First-principles data

GaHf2As3 [#115]
functional: LDA
remark: doubtful: it includes the strain energy of another functional's geometry
E_form: -0.79 eV/atom

Mo3W [#65]
functional: HSE06
E_form: 0.01 eV/atom

Ga2In3N4As [#160]
functional: SevenNet-l3i5 (machine-learned potential)
E_form: -0.03 eV/atom

Pd3PtNb2 [#25]
functional: BLYP
E_form: -0.51 eV/atom

AlNaPH [#186]
functional: PBEsol
E_form: -0.46 eV/atom

PbTiZrO2 [#63]
functional: HSE06
E_form: -2.07 eV/atom

ZnCsSb [#194]
functional: HSE06
remark: doubtful: it includes the strain energy of another functional's geometry
E_form: -0.47 eV/atom

BiLi2RbCl6 [#148]
functional: PET-OMat-S (machine-learned potential)
E_form: -1.71 eV/atom

Al5CuCo2 [#6]
functional: HSE06
remark: doubtful: it includes the strain energy of another functional's geometry
E_form: -0.14 eV/atom

Pd3CoMn2Ti3Zr3 [#35]
functional: SevenNet-l3i5 (machine-learned potential)
E_form: -0.49 eV/atom

HfZnMgO4 [#74]
functional: r2SCAN+rVV10
remark: doubtful: it includes the strain energy of another functional's geometry
E_form: -2.93 eV/atom

Ti3NbB4 [Cm]
functional: SevenNet-l3i5 (machine-learned potential)
E_form: -0.85 eV/atom

Bi3SbO2Te4 [#8]
functional: r2SCAN+D3(BJ)-ATM
remark: doubtful: it includes the strain energy of another functional's geometry
E_form: -0.49 eV/atom

Zn2Pb2SSe3 [#6]
functional: optPBE-vdW
E_form: -0.53 eV/atom

Ag2Ga2Se3Te [C2]
functional: HSE06
E_form: -0.53 eV/atom

SrBa3O4 [#65]
functional: LDA
E_form: -2.94 eV/atom